Calculated properties

Q: What does PBE give for the (11-20) facet of SnGe3 in #160 (8.5 Å thick hydrogen-passivated film)?
A: The ionization potential is 4.51 eV.

Task: estimate the LDA result for a germanium-for-silicon substitution in fluorite-type cobalt disilicide (25% Ge-doped).
Answer: density of states within about 0.4 eV of the Fermi level 0.385 states/eV per atom